- Rh2Pt7 [P-31m], point defect Vac_Pt⁰ (next to 10 Pt and 2 Rh), cell size N_atoms = 27: DFT-r2SCAN D(E) averaged from about 0.4 eV below to about 0.4 eV above EF 1.432 states/eV per atom
- Cr3Ir [Pm-3n], W substituting for Ir, 1 in 8: r2SCAN+rVV10 D(E) averaged from about 0.4 eV below to about 0.4 eV above EF 1.218 states/eV per atom
- MoRuCoSi3 [R3m]: HSEsol D(E) averaged from about 0.4 eV below to about 0.4 eV above EF 0.254 states/eV per atom
- Zr2RhCo [Cmcm]: DFT-r2SCAN D(E) averaged from about 0.4 eV below to about 0.4 eV above EF 0.580 states/eV per atom, isotropic shear modulus μ (Hill approximation) 54.38 GPa, VRH-averaged elastic modulus E 146.8 GPa, Poisson's ratio (Hill) 0.350, isotropic aggregate VP 5.325 km s⁻¹, transverse wave speed cT in a polycrystalline solid 2.557 km s⁻¹
- Hf3ZrTaS6Se4 [Cm]: rev-vdW-DF2 D(E) averaged from about 0.4 eV below to about 0.4 eV above EF 0.262 states/eV per atom, alloy formation enthalpy from the Cm parent compounds Hf3Zr2S6Se4 and Hf3Ta2S6Se4 5.859 meV/atom
- Au3SnSb2 [I4/mmm], point defect Mg_Sn, site fraction 1/5: DFT-PBEsol D(E) averaged from about 0.4 eV below to about 0.4 eV above EF 0.430 states/eV per atom
- CrPt4Cu3 [C2/m], point defect Ni_Cu (next to 4 Cr and 8 Pt), site fraction 1/12: HSE12s D(E) averaged from about 0.4 eV below to about 0.4 eV above EF 0.306 states/eV per atom, M_tot per cell 16.06 Bohr magnetons, maximum spin magnetic moment on a single atom 3.372 Bohr magnetons
- CaNi5Al7 [Imm2], point defect Ca_Al⁰ (next to 5 Al, 2 Ca and 5 Ni), cell size N_atoms = 26: DFT-r2SCAN D(E) averaged from about 0.4 eV below to about 0.4 eV above EF 0.454 states/eV per atom